anatase TiO2 co-doped with 1 Nd and 1 Ta on Ti sites per 16 formula units (lowest-energy arrangement identified, zero stress, space group P1, ideal anatase setting with a ≤ b, monodomain, clamped (constant-strain) response at 0 K) was studied in DFT (PBEsol) (remark: the same calculation in r2SCAN+rVV10 missed its lab check; functionals disagree over twofold along one direction; functionals disagree on whether it's polar; the cell is polar, so this may be a frozen ferroelectric's response), where its lowest principal static dielectric constant equals 25.5, its intermediate principal static dielectric constant equals 44.1 and its static dielectric constant κ along the highest-permittivity principal axis equals 58.8. a perovskite superlattice with SrTiO3 and CaTiO3 layered parallel to the (110) plane (2 + 2 cation monolayers per repeat, unstressed cell, P-1, pseudocubic axes (a ≤ b), single domain, 0 K, clamped (fixed strain)) was studied in r2SCAN+rVV10 with PBEsol's Born charges and ε∞ (remark: this method missed its lab check; a very soft mode makes the permittivity uncertain normal to the layers; functionals disagree over twofold along one direction; omits the quantum motion that keeps real SrTiO3 non-polar), where its lowest principal static dielectric constant equals 205, its intermediate principal static dielectric constant equals 520 and its static dielectric constant κ along the highest-permittivity principal axis equals 750. Within DFT-LDA, S-doped anatase TiO2 (1 S replacing O per 16 f.u.) (stress-free, space group Pm, the ideal anatase cell's axes a ≤ b, single domain at 0 K and fixed strain) (remark: the same calculation in r2SCAN+rVV10 missed its lab check; functionals give different space groups; the cell is polar, so this may be a frozen ferroelectric's response) is found to have a lowest principal static dielectric constant of 27.6, an intermediate principal static dielectric constant of 45.0 and a static dielectric constant κ along the highest-permittivity principal axis of 83.4.